Computed values

4H-SiC (P63mc), Be on Si's site next to P on Si's site, 4H polytype, charge 0, C1 symmetry, atom: the defect's P, with 4 C as neighbours by DFT-r2SCAN => on-site force constant along the stiffest axis (all other atoms fixed) 32.5 eV/Å², middle eigenvalue of the on-site force-constant matrix with all other atoms held fixed 30.1 eV/Å², minimum principal value of the onsite force-constant tensor Φ_ii (all other atoms clamped) 28.1 eV/Å²
gallium mononitride, Na_{Ga} defect, charge +1, C3v symmetry, atom: the defect's Na, with 4 N as neighbours by DFT-r2SCAN (remark: the ground state's spin is unsure) => on-site force constant along the stiffest axis (all other atoms fixed) 6.70 eV/Å², middle eigenvalue of the on-site force-constant matrix with all other atoms held fixed 6.54 eV/Å², minimum principal value of the onsite force-constant tensor Φ_ii (all other atoms clamped) 5.40 eV/Å²